Calculated properties

formula & symmetry & system & method & remark & result \\
\hline
ZnCdMnNbO$_{6}$ & P1 & - & r²SCAN+rVV10 & - & harmonic average of the effective mass of holes over crystal directions 1.250 m0; largest local spin magnetic moment μ$_{spin}$ 3.379 Bohr magnetons \\
La3NPSb & P21/m & - & PBEsol & - & bulk modulus B 39 GPa \\
CuAsSe$_{2}$ & Pnma & sheet, 1 layer & HSE12s+SOC & - & calculated band gap E$_{g}$ 0.47 eV \\
Cu$_{2}$ZnSnO$_{4}$ & C2/m & Cd$_\text{Zn}$ center, 1 in 4 & HSE06 & - & energy of substitution 0.88 eV \\
SrAu$_{3}$Ag$_{2}$ & P6/mmm & Li$_\text{Au}$ center, 1 in 18 & HSE06 & - & density of states N(E) averaged over approximately E$_{F}$ ± 0.4 eV 0.322 states/eV per atom \\
LuScS$_{2}$Br$_{2}$ & Pmm2 & sheet, 1 layer & HSE06+D3(BJ) & - & electron effective mass 1.02 m0 \\
MoPdRh$_{7}$ & Imm2 & - & MACE-MPA-0 (machine-learned potential) & - & bulk modulus B 252 GPa \\
Ta$_{2}$NbW$_{5}$ & P-4m2 & Sc$_\text{Nb}$ center, 1 in 4 & PBEsol & - & energy of substitution 1.10 eV \\
H4NF & P-43m & - & r2SCAN & - & isotropic aggregate V$_{P}$ 7.080 km/s; speed of sound (shear waves, polycrystal) 3.816 km/s; Debye temperature derived from elastic moduli 709.7 K \\
LiSr$_{4}$Nb$_{3}$O$_{12}$ & Im-3m & - & r2SCAN & - & mean atomic volume 13.0 Å^3/atom \\
Au3Ag5In4 & P3m1 & - & r²SCAN+SOC & - & density of states N(E) averaged over approximately E$_{F}$ ± 0.4 eV 0.290 states/eV per atom \\
V$_{4}$Pd$_{5}$ & I4/mmm & - & PBEsol & - & mean atomic volume 13.8 Å^3/atom \\
Mg3Sc4Ru & P4/mmm & (110) surface, 6.8 Å film & PBEsol & - & specific surface energy 1.30 J/m2 \\
Ga$_{4}$AlP$_{3}$Sb$_{2}$ & Cm & neutral Ga$_\text{i}$ center, 30-atom cell, from the pure elements & PET-OMAD-S (machine-learned potential) & - & ΔE$_{f}$ 1.82 eV \\
PuBr3 & Cmcm & - & rVV10 & doubtful & density of states N(E) averaged over approximately E$_{F}$ ± 0.2 eV 1.395 states/eV per atom; spin polarization ratio near the Fermi energy 100 % \\
NbRuCo & - & (11-20) film, about 8 Å thick, with Ni for the outermost Co & PBEsol & - & E$_{vac}$ − E$_{F}$ 4.82 eV \\
FeCr2S4 & C2/m & (010) surface, 6.2 Å film & r2SCAN & doubtful: the reference from which the result counts may be unsound & specific surface energy 0.02 J/m2 \\
In$_{4}$Ga$_{3}$P$_{6}$As & Cm & neutral V$_\text{In}$ center (site 2 of 4), 42-atom cell & OFR2 & doubtful & total magnetic moment per cell 0.948 Bohr magnetons \\
V$_{10}$Co & C2/m & (001) surface, 11.1 Å film & PBEsol & - & E$_{vac}$ − E$_{F}$ 3.98 eV \\
Ta$_{4}$MoVC$_{6}$ & C2/m & - & r2SCAN & - & mean atomic volume 10.7 Å^3/atom \\
Rb$_{2}$Co$_{2}$NiS$_{4}$ & Fmmm & neutral V$_\text{Co}$ center, 36-atom cell, from the pure elements & PBEsol & - & ΔE$_{f}$ 1.51 eV \\
Rh$_{3}$Cu & P-6m2 & (11-20) surface, 4.0 Å film & HSE12 & - & E$_{vac}$ − E$_{F}$ 4.14 eV \\
Ca$_{2}$Ni$_{3}$O$_{8}$ & C2/m & (110) surface, 5.0 Å film & LDA & doubtful: it includes the strain energy of another functional's geometry & specific surface energy 1.34 J/m2 \\
TiTaV$_{2}$Ge$_{2}$ & P4mm & Sc$_\text{Ta}$ center, 1 in 4 & PET-OMat-S (machine-learned potential) & - & energy of substitution -0.63 eV \\
ZrNb4VN6 & R3 & neutral Nb-on-Zr antisite, 48-atom cell, from the pure elements & PBEsol & - & ΔE$_{f}$ 0.97 eV \\
Cd$_{2}$Hg$_{2}$SeTe$_{3}$ & Pm & - & PBEsol & - & Voigt–Reuss–Hill shear modulus 13.77 GPa; Young's modulus (Voigt–Reuss–Hill average) 37.36 GPa; isotropic Poisson ratio (VRH) 0.356 \\
In$_{3}$GaAs$_{3}$Sb & Pm & Hf$_\text{In}$ center (next to 2 As and 2 Sb), 1 in 12 & PBEsol & doubtful & energy of substitution 0.43 eV \\
V2CS2 & P-3m1 & sheet, 3 layers & rMS-RPBEl & - & density of states N(E) averaged over approximately E$_{F}$ ± 0.2 eV 0.324 states/eV per atom \\
Hf$_{3}$Zn$_{3}$N & Fd-3m & - & r²SCAN+SOC & doubtful: it includes the strain energy of another functional's geometry & enthalpy of formation -0.79 eV per atom \\
ScNbGe & I4/mmm & (001) surface, 14.8 Å film & HSE06 & - & calculated band gap E$_{g}$ 0.00 eV \\
HfNb$_{5}$C$_{4}$ & C2/m & - & PBEsol & - & mean atomic volume 13.1 Å^3/atom \\
Ge11Si & C2 & neutral Ge vacancy (site 4 of 6), 48-atom cell, Si-rich & LDA & doubtful: it includes the strain energy of another functional's geometry & ΔE$_{f}$ 2.23 eV \\